Calculated properties

- FeV2O5 (Cmcm): PBE+U atomic volume 12 Å³ per atom
- Mg3SeTe2 (Imm2, No. 44), uniaxially strained by +1.5% along [100]: DFT-LDA E_strained − E_unstrained 0.718 meV/atom, axial stress under uniaxial loading (tensile positive) 0.591 GPa